Calculated properties

| compound | symmetry | method | total DOS at the Fermi energy calculated with SOC [per eV per atom] |
|---|---|---|---|
| BiPbAg₂F₈ | P1̄, no. 2 | r²SCAN | 0.58 |